Simulation summary

In experiments on unstrained AlP (zincblende, F-43m), the smallest direct gap is 3.63 eV (4 K, optical). According to HSE06@PBE, zinc-blende aluminum monophosphide in F-43m ([001] axis strained uniaxially by +3%) has a theoretical smallest direct gap of 3.980 eV.
Experiment gives TiO2 (anatase, I41/amd) at ambient pressure a smallest direct gap of 3.5 eV. According to HSE06 hybrid DFT, titanium(IV) oxide(B) in C2/m (at 2 GPa) has a theoretical smallest direct gap of 4.542 eV.